Relaxed structures from a DFT study of As on Al's site at the As core of the 30° Shockley partial in AlAs (F-43m)

They can include metastable forms and reference structures, such as a clean host or a free molecule. Learned potentials proposed many of the starting structures, and made any amorphous part.

Carriers that the clean core traps (288 Al and 288 As atoms, charge -2), relaxed in r2SCAN:
576
Lattice="21.4726 -19.6914 0.9582 20.3661 19.6914 -0.876 0 0 16.0645" pbc="T T T"
As 12.515 9.416 -0.38
Al 14.85 10.227 -0.256
Al 28.778 10.279 -0.308
As 17.214 6.137 -0.209
As 24.192 6.14 -0.176
Al 19.538 6.951 -0.175
Al 26.503 6.965 -0.23
As 19.519 9.412 -0.186
As 26.475 9.423 -0.23
Al 21.841 10.233 -0.179
As 14.878 12.692 -0.228
Al 17.212 13.508 -0.151
Al 24.173 13.522 -0.169
Al 24.258 3.683 -0.122
As 21.852 12.693 -0.141
As 17.275 15.968 -0.059
As 24.217 15.98 -0.089
Al 15.084 0.403 0.032
Al 19.611 16.803 -0.033
As 12.783 -0.418 0.099
Al 26.908 -2.862 0.219
Al 12.935 -2.866 0.265
As 31.692 -3.599 0.369
Al 10.694 -6.103 0.473
Al 31.671 -6.085 0.471
As 10.633 -3.645 0.48
As 8.4 -6.97 0.604
Al 6.176 -2.876 0.727
Al 34.046 -2.821 0.828
As 6.36 -0.418 0.865
Al 4.065 0.415 0.952
As 41.255 -0.425 1.081
Al 38.966 0.411 1.139
As 34.207 -0.377 1.23
As 4.254 2.877 1.208
Al 6.613 3.676 1.275
As 6.659 6.146 1.369
Al 34.543 3.75 1.478
As 34.586 6.199 1.512
Al 9.006 6.928 1.544
As 32.235 3.023 1.635
Al 11.347 10.262 1.605
As 11.403 2.793 1.663
As 13.698 6.121 1.705
Al 29.956 7.024 1.657
As 29.939 9.468 1.677
Al 13.727 3.648 1.78
Al 27.724 3.69 1.826
As 20.71 6.135 1.84
As 27.665 6.151 1.77
Al 16.027 6.943 1.785
Al 23.026 6.955 1.831
As 16.021 9.408 1.764
As 22.999 9.412 1.825
Al 18.35 10.227 1.819
Al 25.315 10.236 1.787
As 25.312 12.69 1.828
As 30.079 -0.43 1.916
As 18.457 2.861 1.883
As 25.422 2.862 1.89
Al 20.772 3.677 1.897
As 18.37 12.689 1.858
Al 20.696 13.514 1.876
Al 23.081 16.814 1.941
As 16.297 -0.417 2.039
As 23.259 -0.421 2.03
Al 18.594 0.404 2.018
Al 25.562 0.405 1.999
As 20.752 15.974 1.963
Al 11.591 0.351 2.131
As 18.755 -16.817 2.212
Al 21.074 -15.989 2.175
As 21.144 -13.527 2.249
Al 21.14 -6.149 2.245
As 21.082 -3.692 2.171
Al 16.414 -2.871 2.185
Al 23.397 -2.876 2.177
Al 16.528 -12.688 2.308
Al 23.47 -12.708 2.258
As 16.534 -10.234 2.328
As 23.493 -10.246 2.282
Al 18.846 -9.42 2.283
Al 25.823 -9.436 2.324
As 18.825 -6.964 2.261
As 25.814 -6.973 2.293
Al 14.172 -6.148 2.331
As 14.117 -3.698 2.265
As 28.098 -3.691 2.267
Al 30.42 -2.832 2.304
Al 32.209 0.671 2.302
Al 11.887 -9.413 2.441
Al 28.142 -6.151 2.363
As 30.497 -10.279 2.463
As 11.863 -6.963 2.451
As 32.84 -6.947 2.511
Al 7.256 -6.167 2.638
Al 9.562 -2.844 2.601
Al 35.184 -6.161 2.728
As 7.271 -3.727 2.719
As 35.239 -3.699 2.817
Al 37.595 -2.888 2.915
Al 7.491 0.404 2.933
As 2.875 -0.412 2.95
Al 0.576 0.415 3.019
As 37.809 -0.433 3.124
As 9.649 -0.523 3.243
Al 35.511 0.371 3.221
As 7.768 2.857 3.298
As 35.662 2.853 3.445
Al 33.43 7.011 3.533
Al 10.153 3.574 3.601
As 10.173 6.071 3.586
As 12.512 9.411 3.637
Al 31.142 3.831 3.674
As 31.102 6.264 3.662
Al 12.501 6.928 3.688
Al 28.78 10.253 3.707
As 14.952 2.844 3.819
As 28.888 2.862 3.823
As 17.213 6.133 3.807
As 24.192 6.137 3.837
Al 19.537 6.949 3.841
Al 26.503 6.963 3.783
As 19.517 9.409 3.829
As 26.472 9.417 3.785
Al 14.845 10.228 3.761
Al 21.838 10.23 3.837
As 14.87 12.697 3.79
Al 24.165 13.516 3.85
As 21.948 2.858 3.913
Al 17.268 3.674 3.873
Al 24.254 3.679 3.891
As 21.846 12.689 3.876
Al 17.205 13.51 3.868
As 24.203 15.974 3.934
As 19.788 -0.418 4.03
As 26.691 -0.421 4.04
Al 22.086 0.401 4.022
Al 28.993 0.384 3.96
As 17.262 15.971 3.964
Al 19.598 16.806 3.983
As 12.896 -0.443 4.134
Al 15.167 0.39 4.063
As 22.224 -16.812 4.174
Al 17.599 -15.996 4.234
Al 24.562 -15.992 4.181
As 17.602 -3.695 4.191
As 24.578 -3.699 4.207
Al 19.906 -2.873 4.165
Al 26.898 -2.869 4.242
As 17.669 -13.531 4.3
As 24.63 -13.526 4.265
Al 19.986 -12.708 4.264
Al 26.969 -12.718 4.33
As 20.004 -10.246 4.288
As 26.997 -10.247 4.346
Al 15.372 -9.422 4.344
Al 22.325 -9.429 4.286
As 15.35 -6.971 4.324
As 22.31 -6.969 4.262
Al 24.633 -6.157 4.287
Al 17.657 -6.149 4.266
Al 12.977 -2.892 4.297
As 13.062 -10.238 4.423
Al 29.333 -9.43 4.448
As 29.345 -6.95 4.396
As 31.704 -3.59 4.38
Al 10.732 -6.207 4.511
Al 31.675 -6.081 4.485
As 10.709 -3.778 4.547
As 8.408 -6.996 4.622
Al 6.154 -2.874 4.751
Al 34.081 -2.852 4.83
As 6.274 -0.41 4.919
Al 32.275 0.67 4.89
Al 4.002 0.421 4.999
As 41.227 -0.42 5.091
Al 38.927 0.41 5.165
As 4.238 2.881 5.235
As 34.41 -0.443 5.262
Al 6.598 3.68 5.299
As 6.653 6.148 5.394
Al 34.565 3.755 5.474
As 34.592 6.202 5.521
Al 9.002 6.925 5.56
Al 11.344 10.261 5.62
As 11.385 2.758 5.672
As 32.276 3.001 5.654
As 13.689 6.102 5.719
Al 29.95 7.019 5.69
As 29.939 9.458 5.702
Al 13.723 3.624 5.791
Al 27.714 3.688 5.816
As 27.659 6.147 5.784
Al 16.021 6.933 5.799
Al 23.028 6.95 5.846
As 16.016 9.4 5.777
As 22.995 9.406 5.841
Al 18.345 10.22 5.834
Al 25.311 10.223 5.804
As 25.301 12.674 5.844
As 18.469 2.861 5.896
As 25.413 2.86 5.903
Al 20.78 3.678 5.913
As 20.712 6.135 5.855
As 18.365 12.681 5.871
Al 20.689 13.508 5.891
As 30.272 -0.364 5.96
Al 18.65 0.407 6.037
Al 25.53 0.402 6.027
As 20.738 15.968 5.977
Al 23.06 16.809 5.958
As 16.375 -0.428 6.057
As 23.236 -0.425 6.052
Al 11.596 0.311 6.102
As 18.743 -16.817 6.229
Al 21.065 -15.989 6.191
As 21.079 -3.693 6.188
Al 16.452 -2.883 6.203
Al 23.392 -2.878 6.194
As 21.14 -13.526 6.266
Al 16.533 -12.687 6.321
Al 23.467 -12.706 6.274
As 16.534 -10.234 6.345
As 23.493 -10.243 6.298
Al 18.846 -9.42 6.299
Al 25.824 -9.43 6.345
As 18.824 -6.964 6.277
As 25.821 -6.964 6.311
Al 14.197 -6.178 6.348
Al 21.138 -6.15 6.262
As 14.165 -3.729 6.28
As 28.122 -3.669 6.281
Al 30.45 -2.795 6.317
Al 28.151 -6.135 6.379
As 30.495 -10.282 6.48
Al 11.908 -9.48 6.459
As 11.911 -7.052 6.468
As 32.836 -6.948 6.528
Al 7.246 -6.202 6.649
Al 9.562 -3.024 6.609
As 7.239 -3.762 6.734
Al 35.178 -6.161 6.753
As 35.224 -3.698 6.857
Al 37.576 -2.88 6.939
As 2.82 -0.417 6.976
Al 0.541 0.419 7.032
Al 7.346 0.406 6.998
As 9.534 -0.625 7.225
As 37.757 -0.419 7.168
Al 35.46 0.437 7.302
As 7.772 2.839 7.317
As 35.657 2.897 7.474
Al 10.168 3.569 7.619
As 10.172 6.064 7.599
Al 33.434 6.984 7.556
Al 31.118 3.76 7.668
As 31.112 6.207 7.671
Al 12.502 6.926 7.7
As 12.51 9.408 7.65
Al 28.775 10.246 7.724
As 14.963 2.847 7.828
As 28.851 2.883 7.831
As 17.216 6.136 7.82
Al 26.501 6.952 7.802
As 19.515 9.409 7.845
As 26.47 9.407 7.802
Al 14.846 10.222 7.775
As 14.872 12.687 7.803
Al 29.024 0.434 7.913
As 21.952 2.858 7.933
Al 17.279 3.676 7.883
Al 24.26 3.679 7.91
As 24.19 6.135 7.855
Al 19.539 6.95 7.856
Al 21.836 10.227 7.853
As 21.84 12.685 7.892
Al 17.205 13.505 7.881
Al 24.158 13.509 7.865
As 24.183 15.965 7.946
As 26.723 -0.413 8.03
Al 15.212 0.396 8.038
As 17.263 15.965 7.972
Al 19.594 16.802 7.999
As 12.96 -0.464 8.06
As 19.796 -0.419 8.068
Al 22.089 0.402 8.054
As 22.214 -16.81 8.192
Al 24.551 -15.984 8.204
As 17.613 -3.699 8.22
As 24.582 -3.692 8.222
Al 19.914 -2.874 8.189
Al 17.602 -15.986 8.256
As 17.668 -13.522 8.32
As 24.625 -13.522 8.284
Al 19.984 -12.703 8.282
As 20.003 -10.241 8.306
Al 22.324 -9.425 8.303
As 22.31 -6.965 8.279
Al 17.662 -6.154 8.29
Al 24.634 -6.152 8.303
Al 13.013 -2.919 8.289
Al 26.905 -2.863 8.252
Al 26.967 -12.724 8.357
As 26.996 -10.253 8.367
Al 15.373 -9.433 8.367
As 15.357 -6.982 8.354
As 29.341 -6.954 8.413
As 31.691 -3.598 8.401
As 13.067 -10.266 8.459
Al 29.331 -9.433 8.465
Al 10.755 -6.305 8.497
Al 31.67 -6.085 8.503
As 10.779 -3.901 8.503
As 8.407 -7.007 8.636
Al 6.127 -2.882 8.767
Al 34.046 -2.82 8.86
As 6.178 -0.42 8.973
Al 3.929 0.43 9.022
As 41.227 -0.425 9.107
Al 38.945 0.412 9.167
As 34.211 -0.376 9.261
As 4.233 2.882 9.252
Al 6.611 3.648 9.334
As 6.657 6.124 9.416
Al 34.543 3.75 9.516
As 34.585 6.198 9.557
Al 9.003 6.918 9.579
Al 11.345 10.258 9.636
As 11.44 2.8 9.685
As 32.234 3.022 9.669
As 13.706 6.129 9.732
Al 29.955 7.011 9.692
As 29.942 9.452 9.712
As 9.602 -0.633 9.81
Al 13.758 3.663 9.803
As 27.663 6.144 9.804
Al 16.035 6.947 9.816
As 16.021 9.41 9.795
Al 25.314 10.229 9.818
As 18.465 2.862 9.912
As 25.42 2.86 9.925
Al 20.778 3.678 9.928
Al 27.722 3.685 9.86
As 20.711 6.136 9.871
Al 23.027 6.953 9.863
As 22.998 9.409 9.856
Al 18.349 10.226 9.852
As 18.363 12.687 9.89
As 25.309 12.682 9.855
Al 20.687 13.509 9.909
As 30.079 -0.429 9.95
Al 11.804 0.37 10.035
Al 25.561 0.403 10.037
As 20.73 15.967 9.996
Al 23.051 16.806 9.975
As 16.342 -0.421 10.081
As 23.258 -0.421 10.073
Al 18.627 0.407 10.06
As 18.745 -16.816 10.245
Al 21.062 -15.984 10.21
As 21.083 -3.691 10.212
Al 16.448 -2.877 10.221
Al 23.398 -2.876 10.213
As 21.138 -13.523 10.282
Al 16.527 -12.689 10.345
Al 23.464 -12.704 10.293
As 23.489 -10.243 10.315
Al 18.845 -9.42 10.32
As 18.825 -6.964 10.303
As 25.812 -6.972 10.328
Al 21.14 -6.148 10.282
As 14.161 -3.72 10.304
As 28.097 -3.69 10.301
Al 30.42 -2.831 10.337
Al 32.211 0.67 10.336
As 16.532 -10.235 10.371
Al 25.82 -9.435 10.362
Al 14.193 -6.172 10.366
Al 28.14 -6.15 10.396
As 30.495 -10.287 10.495
Al 11.907 -9.476 10.488
As 11.908 -7.046 10.503
As 32.838 -6.95 10.543
Al 9.596 -3.021 10.457
Al 7.255 -6.184 10.661
As 7.266 -3.74 10.732
Al 35.182 -6.162 10.76
As 35.236 -3.7 10.85
Al 37.591 -2.888 10.949
Al 7.552 0.334 10.935
As 2.777 -0.421 11
Al 0.509 0.422 11.061
As 37.807 -0.433 11.161
Al 35.51 0.37 11.257
As 7.831 2.789 11.328
As 35.66 2.852 11.483
Al 10.2 3.572 11.642
As 10.183 6.068 11.613
Al 33.431 7.013 11.585
Al 31.143 3.831 11.71
As 31.102 6.264 11.7
Al 12.509 6.934 11.718
As 12.514 9.415 11.667
Al 28.781 10.256 11.735
As 14.96 2.858 11.849
As 17.218 6.138 11.838
Al 26.503 6.964 11.816
As 26.474 9.418 11.816
Al 14.847 10.231 11.793
As 14.87 12.699 11.822
As 21.946 2.859 11.948
As 28.888 2.863 11.858
Al 17.278 3.678 11.902
Al 24.253 3.68 11.925
As 24.192 6.138 11.871
Al 19.541 6.951 11.873
As 19.519 9.41 11.861
Al 21.84 10.23 11.869
As 21.847 12.688 11.905
Al 17.205 13.51 11.902
Al 24.165 13.515 11.877
Al 28.994 0.385 11.995
As 17.26 15.971 11.999
As 24.203 15.971 11.95
Al 19.595 16.805 12.022
As 12.878 -0.435 12.112
As 19.779 -0.415 12.088
As 26.692 -0.42 12.076
Al 15.153 0.403 12.059
Al 22.081 0.402 12.066
As 22.21 -16.808 12.208
Al 24.55 -15.983 12.222
As 17.601 -3.689 12.245
As 24.578 -3.697 12.243
Al 19.905 -2.871 12.208
Al 17.595 -15.995 12.27
As 17.668 -13.53 12.337
As 24.624 -13.521 12.3
Al 19.983 -12.707 12.3
As 20.003 -10.245 12.325
Al 22.323 -9.428 12.321
As 22.309 -6.968 12.298
Al 24.633 -6.155 12.322
Al 17.656 -6.145 12.31
Al 12.98 -2.892 12.294
Al 26.899 -2.868 12.277
Al 26.968 -12.727 12.371
As 26.998 -10.254 12.38
Al 15.371 -9.417 12.389
As 15.348 -6.965 12.379
As 29.345 -6.953 12.427
As 31.704 -3.592 12.413
As 13.062 -10.235 12.495
Al 29.333 -9.434 12.48
Al 10.733 -6.205 12.498
Al 31.674 -6.083 12.517
As 10.716 -3.774 12.486
As 8.411 -6.993 12.646
Al 6.15 -2.866 12.774
Al 34.081 -2.853 12.864
As 6.237 -0.407 12.901
Al 32.278 0.67 12.925
Al 3.973 0.424 12.988
As 41.214 -0.422 13.15
Al 38.918 0.409 13.211
As 34.411 -0.446 13.299
As 4.25 2.878 13.255
Al 6.632 3.633 13.329
As 6.665 6.115 13.418
Al 34.565 3.756 13.513
As 34.594 6.203 13.566
Al 9.007 6.918 13.59
As 11.435 2.808 13.713
As 32.277 3.001 13.689
Al 29.951 7.034 13.724
As 29.937 9.476 13.738
Al 11.346 10.26 13.652
As 9.459 -0.552 13.776
Al 13.747 3.665 13.826
Al 27.714 3.695 13.849
As 13.706 6.133 13.75
As 27.661 6.156 13.818
Al 16.034 6.95 13.832
As 16.025 9.413 13.81
Al 25.315 10.233 13.835
As 18.459 2.863 13.933
As 25.414 2.863 13.937
Al 20.774 3.676 13.947
As 20.711 6.135 13.889
Al 23.028 6.953 13.879
As 22.999 9.41 13.873
Al 18.353 10.228 13.867
As 18.373 12.688 13.904
As 25.31 12.686 13.87
Al 20.698 13.513 13.924
As 30.274 -0.364 13.994
As 20.754 15.972 14.008
Al 23.082 16.811 13.985
As 16.29 -0.411 14.107
As 23.235 -0.423 14.09
Al 11.637 0.356 14.086
Al 18.593 0.406 14.078
Al 25.53 0.405 14.062
Al 21.061 -15.988 14.228
As 21.078 -3.692 14.228
Al 16.418 -2.866 14.241
Al 23.391 -2.877 14.23
As 18.74 -16.818 14.263
As 21.139 -13.526 14.3
Al 23.466 -12.705 14.31
As 23.494 -10.242 14.331
Al 18.846 -9.418 14.336
As 18.823 -6.962 14.317
As 25.822 -6.963 14.342
Al 21.138 -6.148 14.298
As 14.12 -3.688 14.326
As 28.124 -3.669 14.313
Al 30.451 -2.795 14.35
Al 16.533 -12.684 14.359
As 16.534 -10.23 14.385
Al 25.825 -9.429 14.375
Al 14.172 -6.141 14.386
Al 28.152 -6.136 14.411
As 30.497 -10.287 14.51
Al 11.889 -9.411 14.509
As 11.866 -6.961 14.527
Al 9.545 -2.853 14.473
As 32.837 -6.949 14.56
Al 7.253 -6.172 14.672
As 7.265 -3.736 14.742
Al 35.179 -6.161 14.786
As 35.225 -3.698 14.891
Al 7.548 0.373 14.909
Al 37.578 -2.881 14.975
As 2.862 -0.416 15.01
Al 0.572 0.416 15.072
As 37.758 -0.422 15.214
Al 35.461 0.434 15.34
As 7.81 2.822 15.354
As 35.66 2.892 15.508
As 10.18 6.078 15.632
Al 33.427 7.009 15.589
Al 10.182 3.586 15.652
Al 31.119 3.767 15.7
As 31.111 6.217 15.703
Al 12.508 6.935 15.736
Al 29.026 0.437 15.945
As 14.947 2.858 15.869
As 28.853 2.887 15.862
Al 17.268 3.675 15.922
As 21.949 2.859 15.966
As 19.771 -0.417 16.095
As 26.727 -0.411 16.061
Al 22.072 0.403 16.083
As 22.225 -16.811 16.219
Al 24.564 -15.991 16.227
Al 19.897 -2.872 16.221
Al 17.605 -15.988 16.291
As 24.631 -13.526 16.313
Al 19.987 -12.704 16.316
As 20.007 -10.243 16.339
Al 22.327 -9.426 16.336
As 22.314 -6.966 16.311
Al 24.637 -6.152 16.335
Al 17.65 -6.145 16.321
As 17.591 -3.69 16.251
As 24.586 -3.692 16.254
As 17.672 -13.525 16.353
Al 26.973 -12.726 16.372
As 26.998 -10.253 16.39
Al 15.366 -9.416 16.399
As 15.341 -6.963 16.384
As 29.343 -6.955 16.444
As 13.055 -10.232 16.492
Al 29.333 -9.434 16.494
